Calculated properties

Formula, Symmetry, System, Method, Remark, Result
an N vacancy with added 2 F near the interface of SiO2 on the polar faces of GaN, -, "1.3 Å into the GaN from interface 1, the Ga face, (0001), of GaN against SiO2", HISS, one site in one model; shallow levels aren't counted, stable charge with the Fermi level at the VBM of GaN 1 e; stable charge with the Fermi level at the CBM of GaN -1 e
amorphous HfO2 on amorphous In3GaZn2O8, -, Hf atom (bonded to 6 O at 2.05 to 2.14 Å; 2.3 Å from the defect's centre; 1.2 Å into the amorphous HfO2 from the interface) at an O vacancy (charge +2; 0.7 Å into the amorphous In3GaZn2O8 from the interface) in a stack, HSE06 ΔSCF, atoms' shifts narrowly missed their lab check; one small model of the interface; the frozen core made Hf's shifts 21% too large in test molecules, core-level Hf 4f binding-energy shift (relative to the mean line inside the amorphous HfO2 without the defect) 0.43 eV
"indium zinc oxide (amorphous, 1 In per 2 Zn)", -, "12 O atoms (those within 4 Å of the defect) at an O vacancy (charge 0; the missing O was bonded to 2 In and 2 Zn; nearest metals In at 1.8 Å, Zn at 1.8 Å, Zn at 2.5 Å, In at 2.7 Å and Zn at 3.1 Å)", r2SCAN meta-GGA, not checked against measurements; a learned potential made the glass, mean initial-state O 1s binding-energy shift (relative to the same atoms without the defect) 0.06 eV
a-InGaZnO (In:Ga:Zn = 5:1:3), -, "Ga atom (bonded to 4 O; 2.65 Å from the defect) at an O vacancy holding one H (charge +1; as H on metal; the missing O was bonded to 2 In and 2 Zn; nearest metals Zn at 1.9 Å, Zn at 2.0 Å, In at 2.2 Å, In at 2.4 Å and Ga at 3.3 Å)", r2SCAN meta-GGA, such values missed their lab check; a learned potential made the glass, quadrupole coupling C_Q of ⁷¹Ga 8.5 MHz; field-gradient asymmetry η 0.71
surface reaction MoOCl4* + H* ⟶ MoOCl3* + HCl* over Si-terminated Mo3Si(110) with 14.8 nm⁻² of preadsorbed H, -, 1.35 nm² cell, rev-vdW-DF2, "this method missed its lab check on clean surfaces' barriers; the layer rearranges into a higher form than its reference, and a lower one may exist; it may split as it lands; the barrier may be too high, as the path starts above the reactants' lowest state; the barrier may be too low, as DFT didn't follow the whole path", activation barrier from the separately adsorbed reactants 1.95 eV
wurtzite AlN, -, "S at the N position complexed with Sc at the Al position, charge 0, spin 1/2, about Cs symmetry, nucleus: Al with 4 N at 1.85 to 1.95 Å, 2.81 Å from the atom with the most spin", PBEsol on HSE06 geometries, "rough, as it's sensitive to the k-mesh; the isotropic part lacks core polarization", isotropic ²⁷Al hyperfine coupling a 4.95 MHz; axial ²⁷Al hyperfine coupling b (A∥ = a + 2b) 0.75 MHz
polar Pca2₁ HfO2 with anion-site N at 3.12% and charge-compensating O vacancies at 1.56% of the O sites, -, "clamped to the polar phase's (111) plane at -2% biaxial strain, in its own lowest orientation, Hf32O61N2 cell", r2SCAN+rVV10, -, effective coordination number of Hf 6.7; mean bond length of Hf 2.118 Å; effective coordination number of O 3.4; mean bond length of O 2.117 Å; effective coordination number of N 3.9; mean bond length of N 2.112 Å
grain-boundary diffusion of B along the (10-12)[1-210] symmetric tilt boundary of hcp Ru, -, -, RPBE, the same calculation in r2SCAN missed its lab check, energy of the substitutional B above the most stable state of B there 0.44 eV; energy of the interstitial B above the most stable state of B there 0.00 eV
short-circuited TiC(111)/Ga0.67Sc0.33N(0001)/TiC(111) capacitor with a wurtzite film and C-terminated electrodes, -, "8 cation planes thick, ordered alloy with zigzag chains of the rarer cation, rock-salt TiC strained to fit the film, single domain, at the interface that the polarization points away from", r2SCAN+rVV10, not checked against measurements; the electrode is strained by up to 6.3%; an electrode reconstructed; an interface reacted, areal density of contacts from the film's Sc to the electrode's Ti 10.6 per nm²; shortest length of contacts from the film's Sc to the electrode's Ti 3.27 Å; mean length of contacts from the film's Sc to the electrode's Ti 3.47 Å
zinc-blende AlAs, F-43m, "C on As's site next to interstitial H, charge -2, C2v symmetry, local vibrational mode: the 12th highest of 14, in a phonon gap", r2SCAN meta-GGA, "its lab check passed, but had no case like this", harmonic wavenumber 269 cm-1; harmonic wavenumber (¹³C in place of ¹²C at the defect's C) 268 cm-1
B-O5Ta2, C2/c, "As at the O position, on the 8f site with 2 Ta neighbours at a mean 1.92 Å, in the growth that favours it most, with chemical potentials relative to the elements of 0 eV for As and -3.69 eV for O", r2SCAN with HSE06 band edges, an unsure finite-size correction; not checked against measurements, formation energy with Fermi level at valence band top (charge +7) -15.96 eV; formation energy with Fermi level in mid gap -0.35 eV
"indium zinc oxide (amorphous, 5 In per 1 Zn)", -, "O atom (bonded to 3 In at 2.05 to 2.09 Å), defect-free, quenched sample 4", LAK on r2SCAN geometries, such values missed their lab check; a learned potential made the glass, quadrupole coupling C_Q of ¹⁷O 4.53 MHz